## Bi2SrO4 (space group C2/m, no. 12)
HSE06 results
calculated smallest direct gap: 3.84 eV

## AlGaPt7Sr7F48 (space group P1, no. 1)
r2SCAN0 results
formation energy from the elements: -2.8 eV per atom

## FeGa2S4 (space group I-4)
r2SCAN results
calculated E_gap: 0.7 eV

## V2Mo2O11 (space group P-1)
r2SCAN+rVV10 results
mass density: 3.94 g cm⁻³
cohesive energy of the solid: 5.80 eV per atom